First-principles data

Crystal; Space group; Case; Method; Surface energy γ [J/m^2]
orthorhombic Ho₂Pt (112) surface; Pnma; -; GGA-PBEsol; 1.27
Zr2GaSi3; Amm2; (001) surface; r²SCAN; 1.67